Calculations on Na₃PSe₄ (space group P4̄2₁c, tetragonal) with an optimally tuned hybrid (PBE-based, with a spin-orbit correction) yield a calculated lowest direct band gap minus fundamental band gap from the optimally tuned hybrid of 0.00 eV.

With r2SCAN+rVV10, we obtain for RhPdSe₂I₂ (space group C2/m, monoclinic) a formation energy from the elements of -0.37 eV per atom.